- cubic FeRh(100)/tetragonal MoSi2(001): r2SCAN+rVV10 work of separation 4.90 J/m², shortest distance across 2.22 Å, contact potential -0.26 eV
- interface between Sr(001) and Ti-terminated Mn5Si3-structured Ti5Si3(0001): r2SCAN+rVV10 work of separation 1.46 J/m², work of adhesion (at most twice the metal's surface energy) 0.84 J/m², contact angle 0 degrees, spacing 1.97 Å